Simulation summary

Ca7MgZn2 in I4/mmm by r²SCAN (remark: metallic, and in good metals electrons carry most of the heat) → bulk modulus divided by modulus of rigidity 2.13, longitudinal speed of sound 4.24 km/s, S-wave velocity VS 2.28 km/s, mean acoustic wave velocity 2.54 km/s, characteristic Debye temperature Θ 233 K, amorphous limit of the lattice thermal conductivity 0.46 W/(m K)
CaTi2Al20 in Fd-3m by r²SCAN (remark: metallic, and in good metals electrons carry most of the heat) → bulk modulus divided by modulus of rigidity 1.55, longitudinal speed of sound 7.64 km/s, S-wave velocity VS 4.50 km/s, mean acoustic wave velocity 4.99 km/s, characteristic Debye temperature Θ 578 K, amorphous limit of the lattice thermal conductivity 1.4 W/(m K)
SrLaPt2Ge4 in Amm2 by r²SCAN (remark: metallic, and in good metals electrons carry most of the heat) → bulk modulus divided by modulus of rigidity 2.38, longitudinal speed of sound 4.06 km/s, S-wave velocity VS 2.11 km/s, mean acoustic wave velocity 2.36 km/s, characteristic Debye temperature Θ 253 K, amorphous limit of the lattice thermal conductivity 0.60 W/(m K)
Sc4Pd2AuGa in R-3m by r²SCAN (remark: metallic, and in good metals electrons carry most of the heat) → bulk modulus divided by modulus of rigidity 2.89, longitudinal speed of sound 4.66 km/s, S-wave velocity VS 2.26 km/s, mean acoustic wave velocity 2.54 km/s, characteristic Debye temperature Θ 286 K, amorphous limit of the lattice thermal conductivity 0.73 W/(m K)
Mn4GeC2As in P-6m2 by r²SCAN (remark: metallic, and in good metals electrons carry most of the heat) → bulk modulus divided by modulus of rigidity 2.02, longitudinal speed of sound 6.00 km/s, S-wave velocity VS 3.27 km/s, mean acoustic wave velocity 3.65 km/s, characteristic Debye temperature Θ 482 K, amorphous limit of the lattice thermal conductivity 1.4 W/(m K)
TiMnPt2 in P4/mmm by r²SCAN (remark: metallic, and in good metals electrons carry most of the heat) → bulk modulus divided by modulus of rigidity 2.20, longitudinal speed of sound 4.75 km/s, S-wave velocity VS 2.53 km/s, mean acoustic wave velocity 2.82 km/s, characteristic Debye temperature Θ 342 K, amorphous limit of the lattice thermal conductivity 0.90 W/(m K)
Hf2Pd3Cu2 in C2/m by r²SCAN (remark: metallic, and in good metals electrons carry most of the heat) → bulk modulus divided by modulus of rigidity 2.74, longitudinal speed of sound 4.51 km/s, S-wave velocity VS 2.24 km/s, mean acoustic wave velocity 2.51 km/s, characteristic Debye temperature Θ 300 K, amorphous limit of the lattice thermal conductivity 0.80 W/(m K)
HfPd6Al5 in Immm by r²SCAN (remark: metallic, and in good metals electrons carry most of the heat) → bulk modulus divided by modulus of rigidity 3.45, longitudinal speed of sound 5.14 km/s, S-wave velocity VS 2.35 km/s, mean acoustic wave velocity 2.65 km/s, characteristic Debye temperature Θ 320 K, amorphous limit of the lattice thermal conductivity 0.90 W/(m K)
AgNi2S3 in P-3m1 by r²SCAN → bulk modulus divided by modulus of rigidity 2.80, longitudinal speed of sound 4.44 km/s, S-wave velocity VS 2.18 km/s, mean acoustic wave velocity 2.45 km/s, characteristic Debye temperature Θ 288 K, amorphous limit of the lattice thermal conductivity 0.76 W/(m K)
Sc6IrSb2 in P-62m by r²SCAN (remark: metallic, and in good metals electrons carry most of the heat) → bulk modulus divided by modulus of rigidity 2.21, longitudinal speed of sound 4.79 km/s, S-wave velocity VS 2.55 km/s, mean acoustic wave velocity 2.85 km/s, characteristic Debye temperature Θ 300 K, amorphous limit of the lattice thermal conductivity 0.69 W/(m K)
Ba2Au2Bi3 in C2/m by r2SCAN+rVV10 (remark: metallic, and in good metals electrons carry most of the heat) → bulk modulus divided by modulus of rigidity 2.25, longitudinal speed of sound 2.82 km/s, S-wave velocity VS 1.49 km/s, mean acoustic wave velocity 1.67 km/s, characteristic Debye temperature Θ 159 K, amorphous limit of the lattice thermal conductivity 0.33 W/(m K)
LaAu2GaAl in P4/nmm by r²SCAN (remark: metallic, and in good metals electrons carry most of the heat) → bulk modulus divided by modulus of rigidity 2.69, longitudinal speed of sound 3.91 km/s, S-wave velocity VS 1.95 km/s, mean acoustic wave velocity 2.19 km/s, characteristic Debye temperature Θ 237 K, amorphous limit of the lattice thermal conductivity 0.57 W/(m K)
ZrTaCo in Fmmm by r²SCAN (remark: metallic, and in good metals electrons carry most of the heat) → bulk modulus divided by modulus of rigidity 3.53, longitudinal speed of sound 4.70 km/s, S-wave velocity VS 2.13 km/s, mean acoustic wave velocity 2.40 km/s, characteristic Debye temperature Θ 281 K, amorphous limit of the lattice thermal conductivity 0.77 W/(m K)
SrZn2Ga2 in I4/mmm by r²SCAN (remark: metallic, and in good metals electrons carry most of the heat) → bulk modulus divided by modulus of rigidity 1.65, longitudinal speed of sound 4.23 km/s, S-wave velocity VS 2.45 km/s, mean acoustic wave velocity 2.72 km/s, characteristic Debye temperature Θ 297 K, amorphous limit of the lattice thermal conductivity 0.68 W/(m K)
Sc3PdAl3Ge2 in P-62m by r²SCAN (remark: metallic, and in good metals electrons carry most of the heat) → bulk modulus divided by modulus of rigidity 1.55, longitudinal speed of sound 6.41 km/s, S-wave velocity VS 3.78 km/s, mean acoustic wave velocity 4.19 km/s, characteristic Debye temperature Θ 480 K, amorphous limit of the lattice thermal conductivity 1.2 W/(m K)
TaVFe2 in P4/mmm by r²SCAN (remark: metallic, and in good metals electrons carry most of the heat) → bulk modulus divided by modulus of rigidity 2.05, longitudinal speed of sound 4.75 km/s, S-wave velocity VS 2.58 km/s, mean acoustic wave velocity 2.88 km/s, characteristic Debye temperature Θ 360 K, amorphous limit of the lattice thermal conductivity 0.97 W/(m K)
FeSeO4 in Cmcm by r2SCAN+U → bulk modulus divided by modulus of rigidity 1.85, longitudinal speed of sound 5.11 km/s, S-wave velocity VS 2.87 km/s, mean acoustic wave velocity 3.19 km/s, characteristic Debye temperature Θ 408 K, amorphous limit of the lattice thermal conductivity 1.1 W/(m K)
YAgAl3 in I4mm by r²SCAN (remark: metallic, and in good metals electrons carry most of the heat) → bulk modulus divided by modulus of rigidity 1.91, longitudinal speed of sound 5.66 km/s, S-wave velocity VS 3.14 km/s, mean acoustic wave velocity 3.50 km/s, characteristic Debye temperature Θ 387 K, amorphous limit of the lattice thermal conductivity 0.92 W/(m K)
K2NaInF6 in Fm-3m by r²SCAN → bulk modulus divided by modulus of rigidity 1.81, longitudinal speed of sound 4.79 km/s, S-wave velocity VS 2.70 km/s, mean acoustic wave velocity 3.00 km/s, characteristic Debye temperature Θ 358 K, amorphous limit of the lattice thermal conductivity 0.91 W/(m K)
AsSF in P2_1/m by r2SCAN+rVV10 → bulk modulus divided by modulus of rigidity 1.48, longitudinal speed of sound 3.36 km/s, S-wave velocity VS 2.01 km/s, mean acoustic wave velocity 2.22 km/s, characteristic Debye temperature Θ 241 K, amorphous limit of the lattice thermal conductivity 0.55 W/(m K)
KV3O6(SeO3)2 in P6_3 by r²SCAN → bulk modulus divided by modulus of rigidity 1.59, longitudinal speed of sound 4.06 km/s, S-wave velocity VS 2.38 km/s, mean acoustic wave velocity 2.63 km/s, characteristic Debye temperature Θ 325 K, amorphous limit of the lattice thermal conductivity 0.84 W/(m K)
Cu2V2O7 in C2/m by r²SCAN → bulk modulus divided by modulus of rigidity 1.73, longitudinal speed of sound 4.66 km/s, S-wave velocity VS 2.66 km/s, mean acoustic wave velocity 2.95 km/s, characteristic Debye temperature Θ 372 K, amorphous limit of the lattice thermal conductivity 0.99 W/(m K)
Sr2Rh4CuSb3 in P-4m2 by r²SCAN (remark: metallic, and in good metals electrons carry most of the heat) → bulk modulus divided by modulus of rigidity 3.44, longitudinal speed of sound 4.30 km/s, S-wave velocity VS 1.97 km/s, mean acoustic wave velocity 2.22 km/s, characteristic Debye temperature Θ 240 K, amorphous limit of the lattice thermal conductivity 0.60 W/(m K)
DyRh3C in Pm-3m by r²SCAN (remark: metallic, and in good metals electrons carry most of the heat) → bulk modulus divided by modulus of rigidity 2.60, longitudinal speed of sound 5.39 km/s, S-wave velocity VS 2.72 km/s, mean acoustic wave velocity 3.05 km/s, characteristic Debye temperature Θ 374 K, amorphous limit of the lattice thermal conductivity 1.0 W/(m K)
Ca3Ga3Al in C2/m by r²SCAN (remark: metallic, and in good metals electrons carry most of the heat) → bulk modulus divided by modulus of rigidity 1.53, longitudinal speed of sound 5.02 km/s, S-wave velocity VS 2.97 km/s, mean acoustic wave velocity 3.29 km/s, characteristic Debye temperature Θ 338 K, amorphous limit of the lattice thermal conductivity 0.73 W/(m K)
MgSc2HfO6 in R3 by r²SCAN → bulk modulus divided by modulus of rigidity 2.06, longitudinal speed of sound 7.20 km/s, S-wave velocity VS 3.91 km/s, mean acoustic wave velocity 4.36 km/s, characteristic Debye temperature Θ 574 K, amorphous limit of the lattice thermal conductivity 1.6 W/(m K)
Sr3Ni4Al2 in C2/m by r²SCAN (remark: metallic, and in good metals electrons carry most of the heat) → bulk modulus divided by modulus of rigidity 2.02, longitudinal speed of sound 4.05 km/s, S-wave velocity VS 2.21 km/s, mean acoustic wave velocity 2.47 km/s, characteristic Debye temperature Θ 264 K, amorphous limit of the lattice thermal conductivity 0.61 W/(m K)
TiOF in P2/m by r2SCAN+U → bulk modulus divided by modulus of rigidity 2.24, longitudinal speed of sound 8.23 km/s, S-wave velocity VS 4.35 km/s, mean acoustic wave velocity 4.87 km/s, characteristic Debye temperature Θ 649 K, amorphous limit of the lattice thermal conductivity 1.9 W/(m K)
WMoSe2S2 in P3m1 by r2SCAN+rVV10 → bulk modulus divided by modulus of rigidity 1.41, longitudinal speed of sound 3.87 km/s, S-wave velocity VS 2.34 km/s, mean acoustic wave velocity 2.58 km/s, characteristic Debye temperature Θ 287 K, amorphous limit of the lattice thermal conductivity 0.66 W/(m K)
Ta4Ir5Zn in P4/mmm by r²SCAN (remark: metallic, and in good metals electrons carry most of the heat) → bulk modulus divided by modulus of rigidity 2.67, longitudinal speed of sound 4.65 km/s, S-wave velocity VS 2.33 km/s, mean acoustic wave velocity 2.61 km/s, characteristic Debye temperature Θ 312 K, amorphous limit of the lattice thermal conductivity 0.84 W/(m K)
CaY2SnC in P4/mmm by r²SCAN (remark: metallic, and in good metals electrons carry most of the heat) → bulk modulus divided by modulus of rigidity 1.16, longitudinal speed of sound 5.75 km/s, S-wave velocity VS 3.64 km/s, mean acoustic wave velocity 4.00 km/s, characteristic Debye temperature Θ 414 K, amorphous limit of the lattice thermal conductivity 0.88 W/(m K)
Nb4AuAl in Cmmm by r²SCAN (remark: metallic, and in good metals electrons carry most of the heat) → bulk modulus divided by modulus of rigidity 2.86, longitudinal speed of sound 5.10 km/s, S-wave velocity VS 2.49 km/s, mean acoustic wave velocity 2.80 km/s, characteristic Debye temperature Θ 322 K, amorphous limit of the lattice thermal conductivity 0.84 W/(m K)